{"formula": "NH2/H-terminated AlN(10-10) (one NH2 on each surface Al, one H on each surface N)", "case": "band of the antisymmetric N-C stretch of CH3 bonded to N (mixed with the skeletal bend at Hf bonded to five N; 2 modes per cell) at the reacting site after the step N-H* + Hf(NMe2)4 → N-Hf(NMe2)3* + HNMe2, 0.9 nm² supercell", "xc": "r2SCAN+rVV10", "remark": "the product may have lower forms", "average interatomic distance in the bonds that stretch [Å]": 1.446}
{"formula": "hydroxylated m-HfO2(-111) surface (OH coverage: 2.3 nm⁻² terminal, 2.3 nm⁻² bridging)", "case": "band of the O-H stretch of hydrogen-bonded OH bonded to two Hf (2 modes per cell) at the reacting site before the step O-H* + MoO2Cl2 → O-MoO2Cl* + HCl, 1.3 nm² supercell", "xc": "r2SCAN+rVV10", "average interatomic distance in the bonds that stretch [Å]": 0.997, "interatomic force constant along the bond axis, from the Cartesian Hessian [eV/Å²]": 34.0, "d(H···O) [Å]": 1.73}
{"formula": "H-passivated Si(100)-2×1 surface made up of H–Si–Si–H dimers", "case": "band of the N-C stretch of CH2 bonded to C and N (mixed with the N-C stretch of CH3 bonded to N; skeletal bend at Si bonded to N and three Si; one mode per cell) at the reacting site after the step Si-H* + Hf(NEtMe)4 → Si-NEtMe* + HfH(NEtMe)3, 1.2 nm² supercell", "xc": "r2SCAN+rVV10", "remark": "the product may have lower forms", "average interatomic distance in the bonds that stretch [Å]": 1.460, "interatomic force constant along the bond axis, from the Cartesian Hessian [eV/Å²]": 18.3, "weight of the assigned motion in the band [%]": 27}
{"formula": "hydroxylated α-cristobalite SiO2(101) (single silanols, 4.9 OH/nm²)", "case": "band of the Si-O stretch of OH bonded to Si (mixed with the motion of the slab's own bonds; one mode per cell) at the reacting site before the step O-SiH3* + H2O → O-SiH2(OH)* + H2 (earlier: SiH3(NiPr2) binds at O-H and loses NiPr2 as HNiPr2), 1.6 nm² supercell", "xc": "PBEsol", "average interatomic distance in the bonds that stretch [Å]": 1.638}
{"formula": "otherwise hydrogen-terminated Ge(110) surface", "case": "band of the Si-H stretch of SiH bonded to two Cl and Ge (one mode per cell) at the reacting site after the step SiH2Cl2(g) → SiHCl2* + H* (at two bonded surface atoms (bare Ge and bare Ge)), 1.4 nm² supercell", "xc": "PBEsol", "remark": "the product may have lower forms", "average interatomic distance in the bonds that stretch [Å]": 1.494}
{"formula": "bare Ru(0001) surface", "case": "band of the C-H stretch of CH2 bonded to C and three Ru (the lower in wavenumber of 2 such; one mode per cell) at the reacting site before the step Et* + H* → C2H6 (earlier: C2H6 dissociates at a bond to H), 1.0 nm² supercell", "xc": "r2SCAN+rVV10", "average interatomic distance in the bonds that stretch [Å]": 1.162, "interatomic force constant along the bond axis, from the Cartesian Hessian [eV/Å²]": 15.8}
{"formula": "(3 NH2 + NH3)/GaN(0001) with one adsorbate atop every surface Ga", "case": "band of the N-H stretch of hydrogen-bonded NH3 bonded to Ga (the 2nd highest in wavenumber of 3 such; 3 modes per cell), 1.0 nm² supercell", "xc": "rev-vdW-DF2", "remark": "the slab has an unscreened polarization field", "average interatomic distance in the bonds that stretch [Å]": 1.046}
{"formula": "hydroxylated α-Al2O3(0001) surface with 15.3 bridging OH groups per nm²", "case": "band of the O-H stretch of OH bonded to two Al (the lower in wavenumber of 2 such; 2 modes per cell) at the reacting site before the step O-H* + Hf(MeCp)2Me(OMe) → O-Hf(MeCp)2(OMe)* + CH4, 1.4 nm² supercell", "xc": "r2SCAN+rVV10", "average interatomic distance in the bonds that stretch [Å]": 0.961, "interatomic force constant along the bond axis, from the Cartesian Hessian [eV/Å²]": 49.2}
{"formula": "2×1-reconstructed (001) face of Si0.25Ge0.75 otherwise covered with hydrogen", "case": "band of the antisymmetric Si-H stretch of SiH3 bonded to Si (4 modes per cell) at the reacting site after the step Si2H6(g) → SiH3* + SiH3* (at the two atoms of one dimer (bare Si and bare Si)), 2.5 nm² supercell", "xc": "r2SCAN+rVV10", "remark": "the product may have lower forms", "average interatomic distance in the bonds that stretch [Å]": 1.486, "interatomic force constant along the bond axis, from the Cartesian Hessian [eV/Å²]": 16.5}
{"formula": "amorphous Si2N2O with 1.7 NH2, 3.4 OH and 3.4 NH per nm²", "case": "band of the O-H stretch of OH bonded to Si (the lower in wavenumber of 2 such; one mode per cell), 1.2 nm² cell", "xc": "PBEsol", "remark": "one small patch, and a learned potential made the glass", "average interatomic distance in the bonds that stretch [Å]": 0.985}
{"formula": "hydroxylated tetragonal SrTiO3(001), SrO-ended, with 3.3 OH that bridge two Sr and 3.3 lattice OH per nm²", "case": "band of the O-H stretch of OH bonded to two Sr (4 modes per cell), 1.2 nm² supercell", "xc": "PBEsol", "remark": "the real surface's full reconstruction is left out", "average interatomic distance in the bonds that stretch [Å]": 0.968}
{"formula": "β-Si3N4(0001) functionalized with NH2 at 6.0/nm² and NH at 6.0/nm²", "case": "band of the N-H stretch of weakly hydrogen-bonded NH bonded to two Si (one mode per cell) at the reacting site before the step N-H* + SiMe2(NMe2)2 → N-SiMe2(NMe2)* + HNMe2, 1.5 nm² supercell", "xc": "r2SCAN+rVV10", "average interatomic distance in the bonds that stretch [Å]": 1.021, "interatomic force constant along the bond axis, from the Cartesian Hessian [eV/Å²]": 38.1, "d(H···N) [Å]": 2.24}